DFT results

| crystal | space group | functional | mean atoms-in-molecules (AIM) basin volume for Cs [Å3] | mean atoms-in-molecules (AIM) basin volume for Be [Å3] | mean atoms-in-molecules (AIM) basin volume for Cr [Å3] | mean atoms-in-molecules (AIM) basin volume for Se [Å3] |
|---|---|---|---|---|---|---|
| CsBeCrSe3 | Cmcm | r2SCAN+rVV10 | 35.3 | 2.3 | 10.8 | 32.6 |